{"formula": "AuBr", "sg": "P42/ncm", "case": "sheet, 1 layer", "xc": "PBE+D3(BJ)", "cleavage energy [J/m^2]": 0.30}
{"formula": "monoclinic SnSi4C5", "sg": "Cm", "case": "B incorporated on the C sublattice (BC) (site 5 of 5), substituted fraction x = 1/15", "xc": "PW91", "remark": "doubtful: it includes the strain energy of another functional's geometry", "ΔE_sub [eV]": 1.65}
{"formula": "hexagonal manganese bismuth (11-20)", "sg": "P6_3/mmc", "case": "6.3-Å-thick slab", "xc": "WC", "E_surf [J/m^2]": 1.03}
{"formula": "monoclinic TiSn2Se6", "sg": "C2/m", "case": "2D slab, layer number N = 1", "xc": "r2SCAN", "electronic density of states near the Fermi level (within about 0.2 eV) [states/eV per atom]": 0.175}
{"formula": "rhombohedral Pb4SnS2Se3 (11-20)", "sg": "R-3m", "case": "4.3-Å-thick slab", "xc": "PBE", "avg. NN distance rNN [Å]": 2.752, "distance between the top and bottom atomic planes of the slab [Å]": 2.045, "shortest interatomic distance d_min [Å]": 2.731}
{"formula": "cubic barium hexaboride", "sg": "Pm-3m", "case": "Cs incorporated on the Ba sublattice (CsBa), substituted fraction x = 1/4", "xc": "r2SCAN", "remark": "doubtful", "net spin magnetization integrated over the cell [μ_B]": 0.337, "largest on-site spin moment [μ_B]": 0.009}
{"formula": "monoclinic Hf2TiSnO8", "sg": "P2", "xc": "AM05", "remark": "doubtful", "direction-averaged hole mass mh (harmonic mean) [m₀]": 4.029}
{"formula": "hexagonal actinium nitride", "sg": "P6_3mc", "case": "La incorporated on the Ac sublattice (LaAc), substituted fraction x = 1/18", "xc": "r2SCAN", "ΔE_sub [eV]": -0.39}
{"formula": "rhombohedral lithium hydride", "sg": "R-3m", "case": "neutral missing Li atom (VLi), -2.4% biaxial (111) strain, 54-atom supercell, H-rich conditions", "xc": "r²SCAN+rVV10", "remark": "doubtful: it includes the strain energy of another functional's geometry", "formation energy [eV]": 2.54}
{"formula": "rhombohedral GaAlPSb", "sg": "R3m", "case": "Mg incorporated on the Al sublattice (MgAl), substituted fraction x = 1/7", "xc": "PBEsol+D3", "remark": "doubtful: it includes the strain energy of another functional's geometry", "ΔE_sub [eV]": -0.57}
{"formula": "monoclinic zirconia (010)", "case": "7.9-Å-thick slab", "xc": "HSE06@PBE", "ionization energy [eV]": 4.93}
{"formula": "rhombohedral Nb2Si3C5", "sg": "R3m", "xc": "PBE", "electronic density of states near the Fermi level (within about 0.4 eV) [states/eV per atom]": 0.354}
{"formula": "rhombohedral Sb2Se2Te", "sg": "R3m", "case": "2D slab, 2-layer", "xc": "HSE06@PBE", "remark": "doubtful", "E_vac − E_CBM [eV]": 4.05}
{"formula": "monoclinic LuGaO3 (001)", "sg": "C2/m", "case": "17.9-Å-thick slab", "xc": "PBEsol", "calculated band gap Eg [eV]": 1.66}
{"formula": "orthorhombic Al2B2P3N", "sg": "Imm2", "xc": "PET-OMat-S (machine-learned potential)", "remark": "doubtful: it includes the strain energy of another functional's geometry", "ΔHf [eV atom⁻¹]": -0.27}
{"formula": "monoclinic In4TeSeS2", "sg": "Pm", "case": "2D slab, layer number N = 1", "xc": "r²SCAN+D3(BJ)", "remark": "doubtful", "E_vac − E_CBM [eV]": 4.42}